Simulation summary

## the aqueous cleavage of the Si-N bond of Si(OH)3-NHSiH3 (a cluster model of silicon nitride) by NH3, 3 further explicit waters, etchant at 1 mol/L, an alternative to the lowest path found, associative path
PBE0-D3(BJ)/SMD//B3LYP-D4 results
remark: this method missed its lab check; ωB97M-V's Si-N barriers are far below those from measured etch rates
Gibbs free energy of activation ΔG‡ at 25 °C for the greatest climb from the reactants or any previously reached minimum: 83.6 kJ/mol